Calculated properties

formula, symmetry, system, theory, remark, result
interstitial H near the Si(001)/Si2N2O interface, -, "4.3 Å from interface 2 in a-Si2N2O, bonded to 1 N for q = +1 and to 2 Si for q = -1", r²SCAN, one site in one model; one charge is only metastable; its depth differs with its charge; the same calculation in HSE06 missed its lab check, energy of the +1/-1 charge transition level above the valence-band maximum of silicon 0.89 eV
amorphous In-Ga-Zn-O (In:Ga:Zn = 1:3:6), -, "O atom (bonded to 2 Ga and 2 Zn; 3.84 Å from the defect) at interstitial H (charge +1; as a hydroxyl; nearest metals Zn at 2.4 Å, Zn at 2.5 Å, Zn at 2.5 Å, Zn at 2.6 Å and Ga at 2.8 Å)", HSE06 on r2SCAN geometries, such values missed their lab check; a learned potential made the glass, ¹⁷O NMR quadrupolar coupling parameter C_Q -2.42 MHz
amorphous In-Ga-Zn oxide (In:Ga:Zn = 2:2:1), -, "O atom (bonded to 1 In, 1 Ga and 1 Zn at 1.80 to 2.09 Å) (the lower in coupling of 2 such), defect-free, quenched sample 4", r2SCAN with semicore states, such values missed their lab check; a learned potential made the glass, ¹⁷O NMR quadrupolar coupling parameter C_Q 4.72 MHz
polar orthorhombic (Pca21) Hf0.5Zr0.5O2 with N on 9.38% of the anion sites and compensating vacancies on 4.69% of the O sites, -, "stress-free, one quasi-random Hf16Zr16O55N6 cell, single domain, axis 1 the long one and 3 along the polarization as counted from fluorite", PBEsol, not checked against measurements; a more distorted form of the stress-free polar phase is lower, "33 component of the piezoelectric strain tensor d -1.5 pm/V; 31 component of the piezoelectric strain tensor d 0.7 pm/V; 32 component of the piezoelectric strain tensor d -2.0 pm/V; 15 component of the piezoelectric strain tensor d 0.6 pm/V; 24 component of the piezoelectric strain tensor d 9.4 pm/V; thin-film piezoelectric coefficient d33,f along c, substrate-clamped -1.98 pm/V"
formation of the GeF2⁺/H⁻ ion pair in electron collisions with free GeHF2 molecules, -, -, CCSD(T)//ωB97X-D3(BJ), not checked against measurements, thermochemical onset at 0 K 11.87 eV
formation of adsorbed EtCp and SiCl2 from adsorbed cyclo[C(CH2CH3)(SiCl2)CHCHCHCH] on CsCl-type RuSi(110) terminated by both ruthenium and silicon, -, -, RPBE//rev-vdW-DF2, -, barrier height from the adsorbed reactant to the transition state 0.86 eV
beta-Ga2O3, -, "N_O–V_Ga, charge +3, spin 1/2, on the Ga site with 4 O at a mean 1.84 Å and the O site with 3 Ga at a mean 1.91 Å, about Cs symmetry, nucleus: Ga with 4 O at 1.83 to 1.86 Å, 5.49 Å from the atom with the most spin", r2SCAN on HSE06 geometries, the isotropic part lacks core polarization; in a test radical the isotropic part was over 25% off the all-electron value, "⁶⁹Ga isotropic hyperfine coupling 13.0 MHz; b(⁶⁹Ga) (axial hf term, A∥ = a + 2b) 0.57 MHz"
gas-phase abstraction Ir(EtCp)(chd) + CH3 → Ir(cyclo[C(CH2CH2)CHCHCHCH])(chd) + CH4, -, "chd: 1,3-cyclohexadiene", transition-state theory with Eckart tunneling on r2SCAN-D4//ωB97X-D3(BJ), not checked against measurements, log10(k_∞/cm³ molecule⁻¹ s⁻¹) at 100 °C -18.8; log10(k_∞/cm³ molecule⁻¹ s⁻¹) at 200 °C -17.8; log10(k_∞/cm³ molecule⁻¹ s⁻¹) at 300 °C -17.1; log10(k_∞/cm³ molecule⁻¹ s⁻¹) at 400 °C -16.5
clean (110) surface of molybdenum, -, "MoCl5 adsorbed on a full inhibitor layer of 1,2,4-triazole (bound by triazole → C2H3N3*; 2.6 per nm²), 1.54 nm² supercell", optB88-vdW//r2SCAN+rVV10, not checked against measurements, ΔE_ads for the molecularly adsorbed state (negative = stable) -2.24 eV
substitutional Mg on one Si site 1.5 Å below the Si-terminated IrSi(011) surface, -, cell edges b₀ < a₀ < c₀, rev-vdW-DF2, -, Mg height above the topmost atoms of the clean surface -1.70 Å; off-site displacement of Mg 0.35 Å; nearest-neighbor Mg–Ir distance 2.56 Å; nearest-neighbor Mg–Si distance 2.67 Å; Bader charge on Mg 1.50 e; largest shift in a host atom's position 0.37 Å
HfBr4 on the (100)-(2×1) face of diamond with one H per dimer atom, -, associative (non-dissociative) adsorption at 0.99 nm⁻², rev-vdW-DF2//r2SCAN+rVV10, not checked against measurements, "adsorption energy, defined as E(adsorbate/surface) − E(surface) − E(free adsorbate) -0.38 eV"
monoclinic HfO2, P21/c, "C on O's site next to W on Hf's site, charge -2, at a 4-fold site of O, C1 symmetry", PBEsol at r2SCAN's lattice, -, C–W bond length at the defect 1.994 Å
one Ne atom on free-standing graphene with a 21.8° tilt boundary of pentagons and heptagons, -, at the transition state for permeation, r2SCAN+rVV10, -, substrate deformation energy 3.67 eV; magnetic moment from the integrated net spin density 0.00 Bohr magnetons
Co at a (10-11)[1-210] STGB in hcp Ru, -, GB solute coverage = 1.52 atoms nm⁻², r²SCAN, this method missed its lab check, "E_seg at the most stable site (reference: most stable site in bulk Ru, negative = bound) -0.43 eV"
"(Y, Ta) co-doped monoclinic HfO2 (P21/c) with 3.12% Y and 3.12% Ta on the cation sites", -, "stress-free, Hf30YTaO64 SQS supercell, one configuration", r2SCAN+rVV10, -, mass density 10.050 g/cm³; ω_eff of the polar phonons 344 cm^-1
Zn/Si co-substituted wurtzite GaN with cation-site fractions of 12.5% Zn and 12.5% Si, -, "stress-free, Ga36Zn6Si6N48 SQS supercell, one configuration", LDA, not checked against measurements, "thickness-extensional coupling factor squared, k_t² 1.5 %"
gas-phase reaction MoO2Br2 + Si(OH)(NH2)3 → MoO(OSi(NH2)3)(OH)Br2, -, second reactant: a molecular model of a silanol on nitride; surface modeled: silicon nitride, ωB97X-D3(BJ), -, Hirshfeld stockholder charge of the first reactant's molybdenum atom 0.83 e; length of the reacting H–O bond in the second reactant 0.96 Å; Mayer bond order (MBO) of the reactive H–O bond in the second reactant 0.94
Ga1 N1, -, "B_Ga–F_N, charge +2, atom: N with 1 B at 1.52 Å and 3 Ga at 2.03 to 2.04 Å, 1.5 Å from the defect", r2SCAN ΔSCF, such values missed their lab check, N 1s core-level shift relative to the perfect crystal 1.26 eV; initial-state contribution to the N 1s core-level shift relative to the perfect crystal 1.19 eV; final-state relaxation contribution to the N 1s BE shift from the perfect-lattice value 0.07 eV
the reactant complex of the gas-phase ligand exchange MoOF4 + AlH(CH3)2 → MoH(O)F3 + Al(CH3)2F, -, singlet, ωB97X-V, -, distance between the Mo and F atoms whose bond is broken in the reaction 2.01 Å; Mayer bond order of the Mo–F bond broken in the reaction 0.45; distance between the Al and H atoms whose bond is broken in the reaction 1.58 Å; Mayer bond order of the Al–H bond broken in the reaction 0.95; Mo-H bond distance (bond that forms during the reaction) 3.99 Å; Mayer bond order (MBO) of the Mo–H bond created during the reaction 0.00
reaction TiCpCl2* → TiCl2* + (Cp)* on Al-terminated γ-TiAl(110), -, -, rev-vdW-DF2, this method missed its lab check, barrier height from the adsorbed reactant to the transition state 1.36 eV
OH on the Si-terminated (111) surface of C54-phase TiSi2, -, -, RPBE//rev-vdW-DF2, the same calculation in rev-vdW-DF2 missed its lab check, "formation energy (reference species: H2O(g), H2(g)) -0.44 eV"
elementary step CH4* → CH3* + H* on the Si-terminated (011) surface of MnP-type RhSi (axes b < a < c), -, -, harmonic transition-state theory on optB88-vdW//rev-vdW-DF2, the same calculation in rev-vdW-DF2 missed its lab check on barriers, "log10 of the forward rate constant in s⁻¹ at 200 °C -1.7; log10 of the forward rate constant in s⁻¹ at 300 °C 0.4; log10 of the forward rate constant in s⁻¹ at 400 °C 1.8; log₁₀(k_−1/s⁻¹), reverse step, per site with θ = 1 for each reacting adsorbate, T = 300 °C -0.7; log10 of the reactive sticking coefficient at 300 °C -10.6"
adsorbed atomic oxygen on (0001)-oriented Co bearing a complete hydrogen adlayer in fcc hollows, -, coverage of 1.19 nm⁻², r2SCAN+rVV10, "not checked against measurements; at best metastable, as a reacted form is lower in r2SCAN+rVV10; a bond of the surface opens", "adsorption energy, defined as E(adsorbate/surface) − E(surface) − E(free adsorbate) -4.01 eV; energy of adsorption from half an isolated O2 molecule -1.18 eV"
the reaction NiCp2* → Ni(Cp)* + (Cp)* on Ni/Si-terminated NiSi(111), -, -, harmonic transition-state theory on rev-vdW-DF2, this method missed its lab check on barriers; the saddle has no imaginary mode on a rigid slab; the saddle is mainly another motion than the bond's breaking, "log10 of the forward rate constant in s⁻¹ at 200 °C -0.7; log10 of the forward rate constant in s⁻¹ at 300 °C 1.7; log10 of the forward rate constant in s⁻¹ at 400 °C 3.4; log₁₀(k_−1/s⁻¹), reverse step, per site with θ = 1 for each reacting adsorbate, T = 300 °C -21.0; log10 of the reactive sticking coefficient at 300 °C -1.0"
the gas-phase dissociative electron attachment e⁻ + NbBr5 → NbBr4⁻ + Br, -, -, r2SCAN-D4//ωB97X-D3(BJ), not checked against measurements, thermochemical onset at 0 K -0.22 eV
ZrN, Fm-3m, Mg on Zr's site at the coherent twin boundary through the cations on (111), PBEsol on r2SCAN geometries, not checked against measurements; the reference site may not be converged, "segregation energy at the site closest to the fault plane (negative = bound) 0.813 eV; minimum segregation energy among sites near the fault, negative if attractive -0.051 eV"
an O vacancy near the interface of amorphous HfO2 on monolayer WSe2, -, "2.0 Å into the amorphous HfO2 from interface 2, at a site bonded to 3 Hf", r2SCAN+rVV10, one site in one model; one charge is only metastable; the defect moves or rebonds away from this site; the same calculation in HSE06 missed its lab check, +1/0 transition energy above the valence-band top of single-layer WSe2 -0.58 eV
amorphous In-Ga-Zn-O (In:Ga:Zn = 3:1:1), -, "O atom (bonded to 3 In and 1 Zn; 2.66 Å from the defect) at an O vacancy holding one H (charge -1; as H on metal; the missing O was bonded to 2 In and 2 Zn; nearest metals Ga at 1.6 Å, In at 1.6 Å, Zn at 2.1 Å, Ga at 3.2 Å and Zn at 3.4 Å)", r²SCAN, "such values missed their lab check; a learned potential made the glass; it may ionize in a larger cell; metals trap two of the electrons, and in HSE06 such forms are almost never as stable as charge +1", ¹⁷O NMR quadrupolar coupling parameter C_Q 3.17 MHz; asymmetry parameter of the nuclear quadrupole interaction 0.44
isolated neutral In–Sn atom pair, -, lowest electronic state identified, scalar-relativistic r2SCAN, -, splitting between the two lowest-energy electron configurations found (R = 2.4 Å) 0.63 eV
LaCl3(10-10), -, "reaction La(CO)* + CO(g) → La(CO)2* at a top La atom (originally bonded to 8 Cl), 1.96 nm² cell", HSE06-D3(BJ)//r2SCAN+rVV10, not checked against measurements; a state may be metastable, ligand-uptake reaction energy -0.07 eV
"Al2O3(0001) (α phase, clean surface)", -, "ordered monolayer of the carboxylic acid C12H24O3 (R-COOH → RCOO* + H*, R = 11-hydroxyundecyl, H* on a surface anion), coverage 2.56 molecules nm⁻², 1 per surface cell", r2SCAN+rVV10 on rev-vdW-DF2 geometries, not checked against measurements, energy of reaction per attached molecule starting from the unfunctionalised substrate and the gas (negative if downhill) -3.11 eV
gas-phase reaction Mo(NtBu)2(StBu)2 + NH3 → Mo(NtBu)2(NH2)(StBu) + tBuSH, -, -, ωB97M-V//PBE0-D3(BJ), not checked against measurements, "reaction enthalpy change, ΔH_rxn (298 K) 46.0 kJ/mol; ΔG_rxn at 298 K and 1 bar 31 kJ/mol; ΔG_rxn at 500 K and 1 bar 18 kJ/mol; ΔG_rxn at 700 K and 1 bar 3 kJ/mol"